Simulation summary

## CuAl<sub>3</sub>As<sub>2</sub>Se<sub>2</sub> [No. 115], N<sub>Se</sub>, at the allowed chemical potentials that minimize its formation energy
r²SCAN with HSE06 band edges results
remark: further charges may be stable
charge-state 0 formation energy (E<sub>F</sub> at the VB maximum): 2.79 eV
charge-state -1 formation energy (E<sub>F</sub> at the VB maximum): 3.38 eV